HISS run on alpha-quartz SiO2 [P3221], vacancy of O, net spin 0 μB at charge 0 and 1 μB at charge -1 (remark: the same atoms are lower as another defect; from an extrapolated curve; such values missed their lab check) finished: ΔE_rel at q = -1, initial geometry q = 0 = 1.87 eV, S_HR in charge state -1, from the geometry of charge state 0 = 56
hybrid DFT (HSE06) run on β-Si3N4, P dopant on a N site, N site in a shell of 3 Si, mean radius 1.74 Å, charge states 0 and -1 with net moments of 0 μB and 1 μB respectively (remark: one charge is never the lowest (negative U); from an extrapolated curve; such values missed their lab check) finished: ΔE_rel at q = -1, initial geometry q = 0 = 1.54 eV, S_HR in charge state -1, from the geometry of charge state 0 = 28
HISS run on monoclinic HfO2 [P2_1/c], As dopant on an O site, O sublattice position coordinated by 3 Hf atoms, mean separation 2.08 Å, total spin magnetization 0 μB (charge state +3), 1 μB (charge state +2), metastable state of the +3 defect (remark: it has rearranged away from the named sites; one charge is never the lowest (negative U); such values missed their lab check) finished: ΔE_rel at q = +3, initial geometry q = +2 = 1.65 eV, S_HR in charge state +3, from the geometry of charge state +2 = 40, effective phonon energy ħΩ in charge state +3, along the +3/+2 configuration coordinate = 38 meV, ΔE_rel at q = +2, initial geometry q = +3 = 1.92 eV, S_HR in charge state +2, from the geometry of charge state +3 = 69, effective phonon energy ħΩ in charge state +2, along the +3/+2 configuration coordinate = 25 meV
hybrid DFT (HSE06) run on 4H-SiC [P63mc], B on Si's site next to a vacancy of Si, on the hexagonal site of Si and the hexagonal site of Si, net spin 3 μB at charge -2 and 2 μB at charge -3, in a metastable form at charge -3 (remark: the spin is unsure; the pair isn't bound at some charges; such values missed their lab check) finished: ΔE_rel at q = -2, initial geometry q = -3 = 0.34 eV, S_HR in charge state -2, from the geometry of charge state -3 = 5.0, effective phonon energy ħΩ in charge state -2, along the -2/-3 configuration coordinate = 60 meV, ΔE_rel at q = -3, initial geometry q = -2 = 0.35 eV, S_HR in charge state -3, from the geometry of charge state -2 = 4.8, effective phonon energy ħΩ in charge state -3, along the -2/-3 configuration coordinate = 64 meV
DD-r2SCAN run on diamond cubic Si, Ti interstitial, net spin moment: 2 μB for charge +2, 3 μB for charge +1 (remark: this level is far from its measurements; such values missed their lab check) finished: ΔE_rel at q = +2, initial geometry q = +1 = 0.06 eV, S_HR in charge state +2, from the geometry of charge state +1 = 2.2, effective phonon energy ħΩ in charge state +2, along the +2/+1 configuration coordinate = 27 meV, ΔE_rel at q = +1, initial geometry q = +2 = 0.06 eV, S_HR in charge state +1, from the geometry of charge state +2 = 2.2, effective phonon energy ħΩ in charge state +1, along the +2/+1 configuration coordinate = 28 meV
hybrid DFT (HSE06) run on diamond-cubic Ge [Fd-3m], interstitial Ge, net spin 0 μB at charge +2 and 1 μB at charge +1 (remark: one charge is never the lowest (negative U); such values missed their lab check) finished: ΔE_rel at q = +2, initial geometry q = +1 = 1.07 eV
DFT (r2SCAN) run on monoclinic InGaZnO4 [P2/m], Rh dopant on a Ga site, ordered cations, spin moment of 1 μB in the +1 charge state and 2 μB in the 0 charge state (remark: such values missed their lab check) finished: ΔE_rel at q = +1, initial geometry q = 0 = 0.89 eV, S_HR in charge state +1, from the geometry of charge state 0 = 26, effective phonon energy ħΩ in charge state +1, along the +1/0 configuration coordinate = 29 meV, ΔE_rel at q = 0, initial geometry q = +1 = 1.01 eV, S_HR in charge state 0, from the geometry of charge state +1 = 30, effective phonon energy ħΩ in charge state 0, along the +1/0 configuration coordinate = 29 meV
hybrid DFT (HSE06) run on 3C-GaP, O dopant on a P site complexed with a Zn dopant on a Ga site, net spin moment: 1 μB for charge -1, 0 μB for charge -2 (remark: one charge is never the lowest (negative U); the pair isn't bound at some charges; such values missed their lab check) finished: ΔE_rel at q = -1, initial geometry q = -2 = 1.21 eV, ΔE_rel at q = -2, initial geometry q = -1 = 0.44 eV